Calculated properties

Crystal, Space group, System, Theory, Remark, Result
AuCuInTi, F-43m, -, hybrid DFT (HSE06), -, calculated band gap 0.0 eV
C2F3Sc4, -, free-standing 2D crystal, DFT (r2SCAN), -, work function φ 3.7 eV
Mg13Ag2, P-1, "Li substituting for Ag, 1 in 6", DFT (r2SCAN), doubtful, N(E) within ~0.4 eV of EF 0.322 states/eV per atom
In2Ga3Sb5, F222, -, MS0, -, N(E) within ~0.4 eV of EF 0.411 states/eV per atom
Ge3Pt2W(110) surface, Pmc2_1, film thickness 10.1 Å, hybrid DFT (HSE06), -, calculated band gap 0.0 eV
BGaPSb, Cm, "Si_{P} center (next to 1 B), 1/6 substitution", DFT (PBEsol), -, energy of substitution 0.9 eV
O4PtSn(100) surface, Cmmm, film thickness 16.3 Å, HSEsol, doubtful: it includes the strain energy of another functional's geometry, γ_surf 1.9 J/m2
Sb11Sn, P3m1, "neutral Sb_{i} center, Sb-rich case, periodic cell with 48 atoms", PET-OMat-S (machine-learned potential), -, E_f 2.2 eV
Co2CuRu(100) surface, I-4m2, film thickness 3.5 Å, DFT (r2SCAN), -, N(E) within ~0.2 eV of EF 0.748 states/eV per atom; spin polarization P close to the Fermi level -43.22 %; maximum local spin moment 2.155 Bohr magnetons
ScCo4Au, F-43m, "Ga substituting for Au, 1 in 4", vdW-DF2, -, N(E) within ~0.4 eV of EF 1.304 states/eV per atom; spin polarization P close to the Fermi level -67.39 %; maximum local spin moment 1.428 Bohr magnetons
LaCu2SnSb, Cmme, "Zn substituting for Cu (5-fold site), 1 in 12", DFT (PBEsol), -, N(E) within ~0.4 eV of EF 0.271 states/eV per atom
V5Cr4, I4/mmm, "(110) surface, 12.3 Å film", HSEsol, doubtful: it includes the strain energy of another functional's geometry, γ_surf 3.3 J/m2